DFT results

## GeSi2N4 (P21/m), (010) facet, 7.5 Å thin film
HSE06@PBE results
calculated smallest valence-to-conduction band gap at the same k-point: 2.177 eV

## NiAs-type SnCu (P63/mmc), (10-10) surface, 10.7 Å film
r2SCAN results
remark: doubtful: it includes the strain energy of another functional's geometry
surface energy σ: 0.87 J/m2

## BaSrO2 (P4/mmm), Cs substituting for Ba, 1 in 8
vdW-DF-cx results
remark: doubtful: it includes the strain energy of another functional's geometry
substitution energy E_sub: 4.03 eV

## Ni4Pd2Fe (C2/m)
PBEsol results
volume: 11.8 Å^3/atom